| formula | space group | method | remark | result |
|---|---|---|---|---|
| CuPd(110) on NaTaO3(001) (orthorhombic perovskite structure) | - | r2SCAN+rVV10 with HSE06 band edges | - | n-type Schottky barrier 0.586 eV |
| Pm-3m ScAl3(110) on I4/mcm BaTe2(112) | - | r2SCAN+rVV10 with HSE06 band edges | this method failed a lab check: a barrier's change between two metals on one substrate | n-type Schottky barrier 0.461 eV; p-type Schottky barrier 0.618 eV |
| Cu2CdSiSe4(010) [Pmn2_1] covered by Th2N2Te(101) [I4/mmm] | - | r2SCAN+rVV10 with HSE06 band edges | - | valence-band edge of Th2N2Te above that of Cu2CdSiSe4 0.453 eV; conduction-band edge of Th2N2Te above that of Cu2CdSiSe4 0.925 eV |
| Ba2Bi2O5(100) [P2_1/c] on Cu2CdGeS4(010) [Pmn2_1] | - | r2SCAN+rVV10 | - | ideal work of separation (W_sep) 0.587 J/m2; closest atomic contact across the interface 1.94 Å; potential step due to the interface dipole -1.15 eV |
| F-43m TiPtGe(110) on Pn-3m Cu2O(110) | - | r2SCAN+rVV10 | - | closest atomic contact across the interface 1.93 Å |
| Hf5ZnSn3 | P6_3/mcm | DFT-r2SCAN | - | mean atomic volume 20.5 Å^3/atom |
| ZrSiSe(001) [P4/nmm] on VNi3(001) [I4/mmm], coincidence cell 2 | - | r2SCAN+rVV10 | - | ideal work of separation (W_sep) 1.88 J/m2; closest atomic contact across the interface 2.27 Å; contact potential Vc 0.256 eV |
| UO2F2(0001) [R-3m] covered by CaIn2P2(0001) [P6_3/mmc] | - | r2SCAN+rVV10 with HSE06 band edges | - | valence-band edge of CaIn2P2 above that of UO2F2 2.30 eV; conduction-band edge of CaIn2P2 above that of UO2F2 -0.867 eV |